Simulation summary

crystal & symmetry & system & method & remark & result \\
\hline
an antiparallel bilayer of SnS2 sliding from AbC AcB to AbC BaC stacking & - & under a vertical pressure of 8 GPa, sites lettered from the bottom, anions in capitals & optB86b-vdW & not checked against measurements; this method probably binds layers somewhat too strongly & interlayer sliding barrier 91.52 meV per unit cell; barrier height per unit area along the sliding path 7.849 meV Å⁻² \\
hexagonal La$_{2}$O$_{3}$ & P$\bar{3}$m1, no. 164 & H interstitial defect paired with Al replacing La, charge -1, Cs symmetry, atom: the defect's Al, with 4 O as neighbours & DFT-r2SCAN & - & Einstein frequency along the stiffest axis (all other atoms fixed) 519 cm-1; Einstein-oscillator wavenumber ν̃_E for one atom vibrating along its second-stiffest axis in an otherwise rigid lattice 515 cm-1; Einstein wavenumber along the softest principal axis (all other atoms fixed) 445 cm-1 \\
β-Ga$_{2}$O$_{3}$ & - & Ge replacing Ga paired with Be replacing Ga, in its lowest form at each charge & DD-r²SCAN & the supercell may bias an open shell's anisotropy; not checked against measurements & lowest principal value of the defect elastic dipole, q = +1, Fermi energy at the valence-band maximum (expansion positive) -11.8 eV; intermediate principal double-force moment of the defect (elastic dipole, positive = expansive), charge +1, Fermi level at the top of the valence band -9.7 eV; maximum eigenvalue of the elastic dipole tensor P$_{ij}$ for q = +1 and E$_{F}$ = E$_{VBM}$ (positive = expansive) -5.6 eV \\
tetragonal (P42/nmc) HfO2 with Nd on 6.25% of the cation sites and compensating vacancies on 1.56% of the O sites & - & clamped to the polar phase's (111) plane at +2% biaxial strain, in its own lowest orientation, one quasi-random Hf30Nd2O63 cell & r²SCAN+rVV10 & this method missed its lab check; the tetragonal cell is distorted, and is tetragonal only on average & energy relative to the polar o-phase (Pca2_1) film 12.1 meV per formula unit \\
reaction Zr(CH3O)(MeCp)2* → Zr(MeCp)2* + CH3O* on Al-terminated D023-ZrAl3(110) & - & - & r²SCAN+rVV10//rev-vdW-DF2 & the same calculation in rev-vdW-DF2 missed its lab check; the barrier may be far too high, as the path may not begin at the reactant's lowest pose & reaction barrier measured from the adsorbed reactant 1.32 eV \\
amorphous oxide of In and Zn in the atomic ratio 5:1 & - & Zn atom (bonded to 4 O; 2.80 Å from the defect) at interstitial H (charge +1; as a hydroxyl; nearest metals Zn at 2.4 Å, In at 2.6 Å, In at 2.7 Å, In at 2.8 Å and Zn at 2.8 Å) & HSE06 on r²SCAN geometries & such values missed their lab check; a learned potential made the glass & ⁶⁷Zn quadrupole coupling C_Q (eQV_zz/h) -22.5 MHz \\
the gas-phase dissociation PtCpMe3 → PtCpMe2 + CH3 & - & - & B2GP-PLYP-D3(BJ)//ωB97X-D3(BJ) & not checked against measurements & bond dissociation energy D_0 2.31 eV \\
bare (111)-oriented iridium surface & - & ordered monolayer of the thiol C12H23F3S (R-SH → RS* + ½ H2, R = 12,12,12-trifluorododecyl), 4.49 molecules per nm², 2 per cell & BEEF-vdW on rev-vdW-DF2 geometries & not checked against measurements & work function of the bare surface 5.72 eV \\
α-cristobalite SiO$_{2}$(101) with 4.9 × 10¹⁴ Si-CH$_{3}$ cm⁻² & - & etch step (*O)3Si(CH3) + HF(g) + HF(g) → (*O)3SiF + CH4(g) + HF(g) (HF replacing CH3, with a second HF as the proton's relay), 1.63 nm² cell & HSE06-D3(BJ)//r²SCAN+rVV10 & r2SCAN+rVV10 missed its lab check on barriers & ΔE‡ relative to the adsorbed reactants 2.37 eV; transition state energy E$_{TS}$ referenced to the free reactants 1.51 eV; backward barrier from the surface-bound products 3.40 eV \\
bare Mo(110) & - & O atom (bonded to C, and to 3 Mo of the surface) of intact adsorbed Ru(acac)3, coverage 0.65 per nm² & RPBE ΔSCF on r²SCAN+rVV10 geometries & not checked against measurements; partly dissociated, with a bond stretched by over 18%; at best metastable, as a reacted form is lower & XPS chemical shift of O 1s vs. O bonded to 2 H in H$_{2}$O(g) (adsorbate-free surface work function added) -3.39 eV \\
decomposition of surface-bound CH$_{3}$CH$_{2}$CH$_{2}$CH to surface-bound CH$_{3}$CH$_{2}$CH$_{2}$C and hydrogen adatom on Rh(100) & - & - & rev-vdW-DF2 & - & transition-state C–H bond length for the bond being broken 1.44 Å; ν$_{imag}$ of the transition state (magnitude, slab frozen) 448 cm-1; net Bader charge of the adsorbate at the transition state -0.28 e; zero-point energy correction to the forward activation energy -0.08 eV \\
amorphous InGaZnO$_{4}$ with a surface OH density of 6.9 nm⁻² & - & band of the wag of CH2 bonded to C and O (mixed with the umbrella of CH3 bonded to C; 3 modes per cell) at the reacting site after the step O-H* + Si(OEt)4 → O-Si(OEt)3* + EtOH, 1.2 nm² cell & r²SCAN+rVV10 & not checked against measurements; one small patch, and a learned potential made the glass; the product may have lower forms & infrared intensity I$_{⊥}$ (per cell, field perpendicular to the surface plane) 4.0 km/mol \\